Computed values

formula & case & method & remark & O 1s core-level binding energy (CLBE, from the surface's pre-adsorption vacuum level, aligned to one measured peak) [eV] & O 1s binding energy shift relative to the substrate peak [eV] \\
\hline
a-SiO2 functionalized with OH at 4.1 groups/nm² & O atom (in C2H7O2Si; bonded to H and Si; donating an H bond to O) of the adsorbed product of the step O-SiMe(OMe)2* + H2O → O-SiMe(OH)(OMe)* + MeOH (earlier: SiMe(OMe)3 binds at O-H and loses OMe as MeOH), coverage 0.69 per nm² & PBEsol ΔSCF on r2SCAN+rVV10 geometries & its lab check passed, but had no case like this; one small patch, and a learned potential made the glass; the surface is metastable, as it has a lower form; the product may have lower forms & 537.89 & -0.27 \\